Computed values

| crystal | space group | case | theory | enthalpy of formation [eV per atom] | expt. |
|---|---|---|---|---|---|
| AgNiPS4 | C2/m | - | r2SCAN+rVV10 | -0.29 | - |
| yttrium carbide (Y9C) | #193 | - | DFT (r2SCAN) | -0.09 | - |
| cobalt tungsten nitride (Co3WN5) | #139 | - | DFT (r2SCAN) | 0.11 | - |
| copper aluminum arsenide (Cu3AlAs2) | #38 | - | r2SCAN+rVV10 | -0.17 | - |
| cobalt nickel copper arsenide (Co2NiCu3As3) | #129 | - | r2SCAN+rVV10 | -0.08 | - |
| magnesium indium nitride (MgInN) | #17 | - | DFT (r2SCAN) | -0.23 | - |
| Mn2GaBi | P4/nmm | - | DFT (r2SCAN) | 0.01 | - |
| Mo2TaZr3B2N4 | #38 | - | DFT (r2SCAN) | -1.32 | - |
| monoclinic vanadium dioxide | #14 | - | r2SCAN+rVV10 | -2.68 | formation enthalpy = -342 kcal/mol for V2O4 (298 K) |
| magnesium iridium oxide (Mg2IrO4) | #139 | - | DFT (r2SCAN) | -1.89 | - |
| manganese zirconium oxide (MnZrO3) | #148 | - | r2SCAN+U | -3.05 | - |
| calcium niobium oxide (Ca3NbO5) | #2 | - | DFT (r2SCAN) | -3.09 | - |
| MgCuZn3 | Fm-3m | - | DFT (r2SCAN) | -0.11 | - |
| lithium platinum hydride (Li3Pt4H12) | #229 | - | DFT (r2SCAN) | -0.30 | - |
| zinc beryllium oxide (Zn3Be2O5) | #5 | - | DFT (r2SCAN) | -2.12 | - |
| Nb2MoO6 | P21/c | - | DFT (r2SCAN) | -2.55 | - |
| CuCo2O3 | R3m | - | r2SCAN+U | -1.05 | - |
| GeN | #2 | - | DFT (r2SCAN) | -0.07 | - |
| iron hafnium zirconium sulfide (FeHfZrS5) | #12 | - | HSE06+D3 | -1.51 | - |
| scandium zirconium tantalum nitride (Sc2ZrTaN5) | #2 | - | DFT (r2SCAN) | -1.79 | - |
| Co2Ru5 | Cmc21 | - | DFT (r2SCAN) | 0.04 | - |
| ScTeI7 | #2 | - | r2SCAN+rVV10 | -0.69 | - |
| Mg-Hf-Al compound MgHfAl | #12 | spin polarization neglected | DFT (r2SCAN) | -0.28 | - |
| zinc tin nitride | #26 | - | r2SCAN+rVV10 | -0.15 | - |